With PBEsol on HSE06 geometries, we obtain for an O vacancy with 2 N in place of 2 O beside it (charge 0; 0.7 Å into the amorphous Al2O3 from the interface; nearest its centre are N at 1.0 Å, Al at 1.3 Å and Al at 1.7 Å) in a stack of amorphous InGaZn4O7 with an amorphous Al2O3 overlayer (remark: atoms' shifts narrowly missed their lab check; one small model of the interface; includes a wider rearrangement of the stack; atoms move off their sites) an initial-state Al 2p binding energy shift due to the defect, for a single atom 1.3 Å from the defect centre of -0.53 eV, an initial-state Al 2p binding energy shift due to the defect, for a single atom 1.7 Å from the defect centre of 0.49 eV, a defect-induced Zn 2p core-level binding energy shift (initial-state approximation, single atom at 2.4 Å from the defect centre, lower-valued of 2 groups there) of 0.59 eV, a defect-induced ΔEB(Zn 2p) (initial state, one atom 2.4 Å from the defect center, higher of 2 distinct values there) of 0.97 eV, an initial-state O 1s binding energy shift due to the defect, for a single atom 2.6 Å from the defect centre of 0.34 eV and a defect-induced O 1s core-level binding energy shift (initial-state approximation, single atom at 2.8 Å from the defect centre, lower-valued of 2 groups there) of 0.15 eV.

Calculations on the etch step CH3Cl(g) → CH3 (on 1 O) + Cl (on 3 Y) (CH3Cl breaking its C-Cl bond) on adsorbate-free bixbyite Y2O3(111) (cell area 1.94 nm²) with transition-state theory on rev-vdW-DF2//r²SCAN+rVV10 (remark: not checked against measurements; a lower path may exist) yield a log10 of the reaction rate per free site in s⁻¹ from the gas phase at 1 Torr and 250 °C of -2.3, a log10 of the reaction rate per free site in s⁻¹ from the gas phase at 1 Torr and 600 °C of -0.1, a log10 of the forward rate constant (s⁻¹) at 25 °C, starting from the adsorbed reactant of -8.6, a log10 of the forward rate constant (s⁻¹) at 250 °C, starting from the adsorbed reactant of 0.5 and a log10 of the forward rate constant (s⁻¹) at 600 °C, starting from the adsorbed reactant of 5.4.

With r²SCAN+rVV10, we obtain for Pt_{Mo} in 2H-molybdenum ditelluride a Bader charge of the Pt atom in charge state +2 of -0.54 e and a Bader charge of the Pt atom in charge state +1 of -0.54 e.

Calculations on the V_{Ga}–Sc_{Ga} center in gallium nitride (GaN) (charge -1, spin 1, about Cs symmetry, nucleus: Sc with 4 N at 1.97 to 2.16 Å, part of the defect, 4.56 Å from the atom with the most spin) with r²SCAN on HSE06 geometries (remark: transition-metal guests' couplings missed their lab check) yield a scandium-45 isotropic hyperfine constant of -0.45 MHz and a ⁴⁵Sc dipolar hyperfine coupling constant T (A∥ = a_iso + 2T) of 1.08 MHz.

With r²SCAN on HSE06 geometries, we obtain for the Sc_{Hf}–Lu_{Hf} center in m-hafnium oxide (charge -1, spin 1/2, about C1 symmetry, nucleus: O with 2 Hf at 2.00 to 2.09 Å and 1 Lu at 2.14 Å, 2.88 Å from the atom with the most spin) (remark: this charge is never the stable one; in a test radical the isotropic part was over 25% off the all-electron value) a ¹⁷O isotropic hyperfine coupling constant of -6.65 MHz and an anisotropic ¹⁷O hyperfine coupling constant b (A∥ = a + 2b) of -5.67 MHz.

With r²SCAN+rVV10//rev-vdW-DF2, we obtain for the loss of one H atom from adsorbed N2H4 to the Mo(321) surface, leaving NH2NH* and H*, at a C6H6 precoverage of 1.2 per nm² (supercell area of 1.67 nm²) (remark: the same calculation in rev-vdW-DF2 missed its lab check on clean surfaces' barriers; any barrier to entering the layer is left out) a TS energy vs. gas-phase reactant of -1.32 eV.

With spin-polarized r²SCAN+rVV10 on geometries relaxed without spin, we obtain for the TiN/o-HfO2/TiN stack in short circuit ((001)-oriented Pca2_1 film, Ti-terminated (111) electrodes) (8 cation planes thick, rock-salt TiN strained to fit the film, abrupt single-domain model, polarization counted from cubic fluorite, with 1/2 F added for each outermost cation at its top interface, at the top electrode) (remark: the same calculation in r2SCAN+rVV10 missed its lab check; includes any change in the interface's bonding) a change in electron Schottky barrier height on polarization reversal (P away from minus toward the electrode) of 0.55 eV.

With ωB97M-V//r²SCAN+rVV10, we obtain for the ligand transfer F* + AlH(CH3)2 → H* + AlF(CH3)2, which hands H to a top In atom (originally bonded to 6 F) on InF3 (01-12) (1.17 nm² supercell) (remark: not checked against measurements) an E_ads of the reactant prior to reaction (more negative = stronger binding) of -2.37 eV, an overall reaction energy, separated reactants to separated products of -0.63 eV, a reaction energy with products still adsorbed, relative to the separated reactants of -2.55 eV and a desorption energy of the gaseous reaction product of 1.92 eV.

Calculations on the reaction SiH3Cl* → SiH2Cl* + H* on Si-terminated NbSi2(10-12) precovered with 13.7 Si per nm² (1.53 nm² cell) with harmonic transition-state theory on rev-vdW-DF2 (remark: this method missed its lab check on clean surfaces' barriers; the layer has a lower arrangement that the search missed) yield a log10(k1/s⁻¹), forward step, T = 200 °C of 6.7, a log10(k1/s⁻¹), forward step, T = 300 °C of 7.5, a log10(k1/s⁻¹), forward step, T = 400 °C of 8.0 and a log10 of the reactive sticking probability at 300 °C of -4.3.

With DFT-HSE06, we obtain for C_i near SiO2/4H-SiC on the polar (0001) and (0001̄) faces (model 3) (5.0 Å deep in a-SiO2 on C-face 4H-SiC (000-1), interface 2, bonded to 1 O and 1 Si in charge state +2, to 1 O and 2 Si in charge state -2) (remark: one site in one model) a net spin magnetic moment in charge state -1 of 1 Bohr magnetons, a distance from the C atom to its nearest bonded neighbor, O, in the -1 charge state of 1.336 Å, a partial charge of the carbon atom from intrinsic atomic orbitals, charge state -1 of -0.49 e and a highest Hirshfeld atomic spin density, on C, q = -1 of 0.48 Bohr magnetons.

Calculations on the S_{O}–Be_{Ga} center in beta-gallium oxide (charge -1, at a 4-fold site of Ga and a 3-fold site of O, Cs symmetry, atom: the defect's Be, with 3 O and 1 S as neighbours) with HSE06 at r²SCAN's lattice yield an ωE (stiffest axis, all other atoms clamped) of 719 cm-1.

Calculations on the reaction N2O* → NO* + N* on Ru(0001) precovered with 2.5 acac per nm² (1.59 nm² cell, acac: acetylacetonate) with r²SCAN+rVV10//rev-vdW-DF2 (remark: the same calculation in rev-vdW-DF2 missed its lab check on clean surfaces' barriers; the clean surface's value is doubtful; the clean surface's cell may differ in width) yield a coverage-induced shift of the transition-state energy from its clean-surface value, both relative to the gas phase of 0.07 eV.

Calculations on the aqueous oxidation of the Ge-H bond of GeH(SiH3)2-H (a cluster model of SiGe) by HO2⁻ (3 further explicit waters, etchant at 1 mol/L, one-step oxidation) with r²SCAN-D4/SMD//B3LYP-D4 (remark: this method missed its lab check; the change with temperature is unreliable; ωB97M-V's barriers for Ge and SiGe are far above those from measured etch rates) yield a decadic logarithm of the Eyring–Polanyi rate per bond in s⁻¹ at 80 °C with etchant at 1 mol dm⁻³ of -0.1.

With r²SCAN+rVV10, we obtain for antipolar orthorhombic (Pbca) HfO2 with Si on 3.12% of the cation sites and Ce on 3.12% of the cation sites (stress-free, one quasi-random Hf30SiCeO64 cell) an effective coordination number of O of 3.3 and an average bond length of O of 2.113 Å.

With r²SCAN with semicore states, we obtain for an In atom (bonded to 5 O at 2.05 to 2.28 Å) in amorphous indium gallium oxide with an atomic In:Ga ratio of 1:1 (quenched sample no. 8, free of defects) (remark: such values missed their lab check, which had only other elements; a learned potential made the glass) a ¹¹⁵In C_Q of 351 MHz.

With DFT-HSE06, we obtain for the Ti_{Zr}–F_{O} center in monoclinic zirconia (space group P21/c) (charge 0, spin 1/2, on the O site with 3 Zr at a mean 2.09 Å, about C1 symmetry, nucleus: Zr with 7 O at 2.06 to 2.29 Å, 3.38 Å from the atom with the most spin) (remark: hardly checked against measurements for such a metal; the isotropic part lacks core polarization) a b(⁹¹Zr) (axial hf coupling, A∥ = a + 2b) of -0.32 MHz.